WZrS3Se (space group P3m1), -1.2% biaxial strain in the (0001) plane by GFN1-xTB (tight binding) (remark: doubtful: it relaxed to a cell whose proportions differ from the given one's by over 8%) => theoretical band gap 0.0 eV
tetragonal KRbCl₂ (space group P4/mmm, no. 123), under uniaxial strain of +0.5% in the [100] direction by GW (G₀W₀@PBE) => theoretical band gap 7.7 eV